{"compound": "the reaction SiClI3* → SiI3* + Cl* on Si/Ti-terminated C54-TiSi2(131) (axes a < b < c)", "method": "harmonic transition-state theory on optB88-vdW//rev-vdW-DF2", "remark": "the same calculation in rev-vdW-DF2 missed its lab check on barriers; it probably has a faster way to split; only an estimate, as no saddle converged; a reactant or product has no intact minimum", "common logarithm of the rate constant of the back reaction in s⁻¹ per site, at 300 °C and unit coverages": -2.1}